First-principles data

Ag3RuS8 (P2/m) by the RPA on formation and cohesion (on r2SCAN's orbitals) → formation energy by the RPA -0.12 eV per atom, cohesive energy by the RPA 3.18 eV per atom
B2BaC2 (I4/mcm) by the RPA on formation and cohesion (on r2SCAN's orbitals) → formation energy by the RPA -0.33 eV per atom, cohesive energy by the RPA 5.76 eV per atom
B2O2S (R32) by the RPA on formation and cohesion (on r2SCAN's orbitals) → formation energy by the RPA -1.83 eV per atom, cohesive energy by the RPA 5.59 eV per atom
Cu2LiNbS4 (I-4) by the RPA on formation and cohesion (on r2SCAN's orbitals) → formation energy by the RPA -0.83 eV per atom, cohesive energy by the RPA 4.06 eV per atom